When an unsupported nanowire of diameter 0.97 nm with its axis along [0001], made of Pt₂Al₃ in P3̄m1 (24 atoms per repeat, as Al14Pt10) is calculated with PBEsol + non-self-consistent spin-orbit coupling on rescaled r2SCAN geometries, the density of states at the Fermi level is 0.413 states/(eV atom).

When the splitting of surface-bound N₂H₄ into 2 surface-bound NH₂ fragments on the (0001) face of ruthenium already carrying 2.9 PF₃ per square nanometer (1.02 nm² cell) is calculated with harmonic transition-state theory on r2SCAN+rVV10//rev-vdW-DF2 (remark: the same calculation in rev-vdW-DF2 missed its lab check on clean surfaces' barriers), the log10 of the forward rate constant in s⁻¹ (200 °C) is 8.2, the log10 of the forward rate constant in s⁻¹ (300 °C) is 9.1, the log10 of the forward rate constant in s⁻¹ (400 °C) is 9.7 and the log10 of the backward rate constant in s⁻¹ (300 °C, per site at unit coverages) is -6.0.

When a Ga atom (with a share of the trapped electrons; neighbours O at 1.86, 1.86 and 1.95 Å; nearest metal In at 2.59 Å; 3.9 Å from the defect) at interstitial H (charge -1; as a hydroxyl; nearest metals Ga at 2.5 Å, Zn at 2.5 Å, Ga at 2.5 Å, Ga at 2.5 Å and Ga at 2.7 Å) in a-In–Ga–Zn–O with cation ratio In:Ga:Zn = 1:4:1 is calculated with HSE06 on r2SCAN geometries (remark: such values missed their lab check; a learned potential made the glass; metals trap two of the electrons, and in HSE06 such forms are almost never as stable as charge +1; includes a lasting rearrangement of the glass; the sign means little, as η is near 1), the quadrupole coupling C_Q of ⁷¹Ga is 26.0 MHz and the field-gradient asymmetry η is 0.89.

We ran DFT-r2SCAN on a regular Hf atom (as a self-trapping site) near the interface of amorphous HfO2 on amorphous InGaZn4O7 (3.4 Å into the amorphous HfO2 from interface 2, at a site bonded to 6 O) (remark: one site in one model; shallow levels aren't counted) and found that its stable charge across the gap of amorphous InGaZn4O7 is 0.00 e.

When the reaction TiCpCl3* → TiCl3* + (Cp)* on Al-terminated γ-TiAl(110) precovered with 6.6 H per nm² (1.37 nm² cell) is calculated with optB88-vdW//rev-vdW-DF2 (remark: the same calculation in rev-vdW-DF2 missed its lab check on clean surfaces' barriers; counts from the reactant's rearranged layer; the top may be too high, as its layer is in a higher form than the reactant's; DFT didn't follow the whole path; it binds differently on the clean surface; the clean surface's value is doubtful), the energy of the transition state less that on the clean surface, both relative to the gas is -0.90 eV.

When an O atom (bonded to 2 Ga and 1 Zn; 2.50 Å from the defect) at interstitial H (charge -1; as H on metal; nearest metals Zn at 1.6 Å, Ga at 1.8 Å, Ga at 2.9 Å, Zn at 3.1 Å and Zn at 3.2 Å) in amorphous Ga-Zn oxide (Ga:Zn = 2:1) is calculated with DFT-r2SCAN (remark: such values missed their lab check; a learned potential made the glass; usually not the lowest form at this charge), the quadrupole coupling C_Q of ¹⁷O is 5.76 MHz and the field-gradient asymmetry η is 0.63.

When the V_O–Ga_Ti center in rutile titanium dioxide in P4₂/mnm (charge 0, spin 1/2, about C1 symmetry, nucleus: O with 3 Ti at 1.84 to 2.02 Å, 2.02 Å from the atom with the most spin) is calculated with DFT-HSE06 (remark: the defect's images may have set the spin's place), the net p spin on the atom (in its PAW sphere) is -0.009 electrons.

When the dissociative step Si₂Cl₆* → 2 SiCl₃* on the Si-terminated NbSi₂(101̄2) slab precovered to 3.9 Si nm⁻² (1.53 nm² cell) is calculated with RPBE//rev-vdW-DF2 (remark: not checked against measurements; the surface itself rearranges; the search may have missed a lower arrangement of the layer), the reaction energy (each species adsorbed separately) is -1.89 eV.

We ran harmonic transition-state theory on optB88-vdW//rev-vdW-DF2 on the reaction Mo(C6H6)2* → Mo(C6H6)* + C6H6* on Mo(321) precovered with 6.6 CO per nm² (1.67 nm² cell) (remark: the same calculation in rev-vdW-DF2 missed its lab check on clean surfaces' barriers; a bond is so stretched that an adsorbate may be little more than its pieces; the saddle has no imaginary mode on a rigid slab; a lower path may have been missed; may be too fast, as any rise to the separated fragments isn't counted) and found that its log10 of the forward rate constant in s⁻¹ (200 °C) is 6.1, its log10 of the forward rate constant in s⁻¹ (300 °C) is 7.3 and its log10 of the forward rate constant in s⁻¹ (400 °C) is 8.1.

When a 4-atom Sb cluster on hydroxylated α-Al₂O₃(0001), with 15.3 bridging OH per nm² (lowest heaped or upright form) is calculated with r2SCAN+rVV10, the shortest Sb-Sb distance within the cluster is 2.82 Å, the shortest distance to a surface H atom is 2.82 Å, the net Bader charge on the cluster is 0.06 e, the net Hirshfeld spin moment on the cluster is 0.0 μB and the adhesion energy against the free cluster frozen in this shape (positive if bound) is 0.67 eV.

When Co on the Si site at the (114)[11̄0] symmetric tilt grain boundary in C11b WSi₂ (one solute atom per 0.82 nm²) is calculated with DFT-r2SCAN (remark: not checked against measurements; may not be fully relaxed; the fracture surfaces are metastable), the Rice-Wang change in the work of separation per solute atom (negative if embrittling) (solute at its most stable site on either fracture surface) is 1.64 eV, the change in the work of separation per area (solute at its most stable site on either fracture surface) is 0.32 J/m² and the free-surface segregation energy from a substitutional site in bulk WSi2 (negative if bound) (solute at its most stable site on either fracture surface) is -0.63 eV.

When Zn-O bond cleavage of the Zn(OH)(H₂O)₂-OSn(OH)₃ cluster for an oxide of In, Ga, Zn or Sn such as IGZO or ITO, by oxalic acid in aqueous solution (3 further explicit waters, etchant at 1 mol/L, a path on which the metal first binds the new group) is calculated with r2SCAN-D4/SMD//B3LYP-D4 (remark: this method missed its lab check; includes the metal's uptake of water; the metal may hold too few waters; forms with a further bridge, which can be much lower, were left out), the Gibbs energy of the reactant complex relative to the separated reactants (25 °C) is -143.8 kJ/mol, the Gibbs energy of the first transition state relative to the separated reactants (Zn-O forms, 25 °C) is -141.8 kJ/mol, the Gibbs energy of the second transition state relative to the separated reactants (Zn-O forms, 25 °C) is -146.5 kJ/mol, the Gibbs energy of the second intermediate relative to the separated reactants (with the bond whole and a new group other than water on the metal, 25 °C) is -155.6 kJ/mol and the Gibbs energy of the third transition state relative to the separated reactants (Zn-O breaks, 25 °C) is -144.2 kJ/mol.

When Nb on Hf's site next to a vacancy of O in monoclinic HfO2 in P21/c (charge -1, spin 1, on the O site with 4 Hf at a mean 2.20 Å, about C1 symmetry, nucleus: Hf with 6 O at 2.00 to 2.27 Å, 3.28 Å from the atom with the most spin) is calculated with DFT-HSE06 (remark: hardly checked against measurements for such a metal; the isotropic part lacks core polarization), the isotropic ¹⁷⁷Hf hyperfine coupling a is -11.6 MHz and the axial ¹⁷⁷Hf hyperfine coupling b (A∥ = a + 2b) is -0.94 MHz.

We ran B3LYP-D4/C-PCM on the intermediate in the aqueous cleavage of the Si-N bond of Si(OH)3-NHSiH3 (a cluster model of silicon nitride) by water (1 further explicit water, in pure water, associative path; at this point: adduct) and found that its Si-N distance (bond to the leaving group) is 2.027 Å.

We ran HSE06 on r2SCAN geometries on an O atom (bonded to 4 Ga; 3.54 Å from the defect) at an O vacancy holding one H (charge -1; as H on metal; the missing O was bonded to 2 Ga and 1 Zn; nearest metals Ga at 1.4 Å, Ga at 1.8 Å, Zn at 2.8 Å, Ga at 3.2 Å and Ga at 3.3 Å) in amorphous gallium zinc oxide with an atomic Ga:Zn ratio of 5:1 (remark: such values missed their lab check; a learned potential made the glass; metals trap two of the electrons) and found that its quadrupole coupling C_Q of ¹⁷O is -2.18 MHz.

We ran HSE06 on r2SCAN geometries on an O atom (bonded to 1 In and 2 Ga; 2.31 Å from the defect) at interstitial H (charge -1; as a hydroxyl; nearest metals Ga at 2.5 Å, In at 2.7 Å, Ga at 2.7 Å, Ga at 2.9 Å and Ga at 2.9 Å) in amorphous indium gallium oxide with an atomic In:Ga ratio of 1:5 (remark: such values missed their lab check; a learned potential made the glass; metals trap two of the electrons, and in HSE06 such forms are almost never as stable as charge +1) and found that its quadrupole coupling C_Q of ¹⁷O is 5.50 MHz.

When Ti at the coincidence interface of Cu(111) with W(110) (one solute atom per 1.11 nm², matched at 10:8 surface cells, rotated by 5.3°, W strained by -0.3% and -2.3%) is calculated with DFT-PBEsol (remark: the same calculation in r2SCAN missed its lab check; an idealized interface, with no sites tried inside the W; the conductor would break within itself first), the Rice-Wang change in the work of separation per solute atom (negative if embrittling) (solute on the W fracture surface) is 0.45 eV.

When the gas-phase protolysis InF3 + HN(CH3)2 → In(N(CH3)2)F2 + HF is calculated with ωB97X-D3(BJ), the In-N distance (new bond in the first product) is 1.97 Å, the In-N Mayer bond order (new bond in the first product) is 1.12, the Hirshfeld charge on the In in the first product is 0.83 e, the H-F distance (new bond in the second product) is 0.93 Å and the H-F Mayer bond order (new bond in the second product) is 0.97.

When Y,Mo-codoped polar orthorhombic HfO₂ (Pca2₁) with 6.25% Y and 3.12% Mo on the cation sites (stress-free, one quasi-random Hf29Y2MoO64 cell, uniform polarization reversal with the polar and spacer layers swapping roles) is calculated with DFT (LDA) (remark: not checked against measurements), the energy of the reversed state relative to the start, with the dopants left in place is 1.1 meV per formula unit and the spontaneous polarization (half the charge switched along c) is 56.4 μC/cm².

We ran r2SCAN-D4/SMD//B3LYP-D4 on the aqueous cleavage of the Si-Ge bond of SiH-Ge at a corner of a ten-atom cage cut from silicon and capped with H, as on a (111) face, with Si elsewhere (a cluster model of SiGe) by water (3 further explicit waters, in pure water, associative path) (remark: this method missed its lab check; the change with temperature is unreliable; rough, as its top isn't a saddle; ωB97M-V's barriers for Ge and SiGe are far above those from measured etch rates) and found that its log10 of the Eyring rate per bond in s⁻¹ (80 °C, in pure water) is -6.0 and its log10 of the Eyring rate per bond in s⁻¹ (160 °C, in pure water) is -3.9.

We ran DFT-HSE06 on the N_O-H complex near the amorphous Al₂O₃/bixbyite In₂O₃(001) interface (2.5 Å into the bixbyite In2O3 from interface 1) (remark: one site in one model; a metastable level; the passivant doesn't stay bonded at the defect; includes a wider rearrangement of the stack; an unsure charge correction; its depth differs with its charge; this method missed its lab check) and found that its transition level above valence band of bixbyite In2O3 (+5/+4) is 2.21 eV.

When a (100)-oriented surface of iridium monosilicide in Pnma (MnP-type structure, axes b < a < c, 16.6 Å slab, relaxed in the 1×1 cell, cut between atomic planes 0.76 Å apart, with Si outermost on both sides, for the Ir atom 0.81 Å below the outermost atom) is calculated with DFT-r2SCAN, the outward displacement from the bulk site is -0.03 Å, the lateral displacement from the bulk site is 0.08 Å, the Bader charge is -1.35 e and the shortest Ir-Si distance is 2.345 Å.

We ran r2SCAN+rVV10 on wurtzite GaN with Lu on 33.3% of the cation sites ((0001) film at -1% biaxial strain, one quasi-random Ga32Lu16N48 cell, uniform polarization reversal through the layered hexagonal structure) (remark: this method missed its lab check; real films switch at far lower fields) and found that its intrinsic coercive field from the path's steepest slope (forward) is 31.8 MV/cm and its intrinsic coercive field from the path's steepest slope (backward) is 32.0 MV/cm.

We ran ωB97M-V//r2SCAN+rVV10 on the etch reaction GaF3(s) + 3 NH3(g) → Ga(NH2)3(g) + 3 HF(g) of GaF₃(s) in R-3c (remark: only r2SCAN+rVV10 has a lab check's verdict) and found that its overall reaction energy per atom removed is 4.06 eV.